Simulation summary

amorphous 1:2:1 indium-gallium-zinc oxide, Zn atom (neighbours O at 1.90, 1.94 and 2.00 Å; nearest metal Ga at 2.85 Å; 1.85 Å from the defect) with the most spin in its sphere at an O vacancy (charge +1; the missing O was bonded to 1 Ga and 3 Zn; nearest metals Zn at 1.8 Å, Zn at 1.8 Å, Zn at 2.1 Å, Ga at 2.7 Å and In at 3.5 Å)
functional: r²SCAN
remark: a learned potential made the glass; it may ionize in a larger cell; this form is never the stable one in HSE06
s-orbital spin population in the atom's PAW sphere: 0.055 electrons
α minus β p-electron population in the atom's PAW sphere: 0.046 electrons
d contribution to the atomic spin moment inside the PAW sphere: 0.009 electrons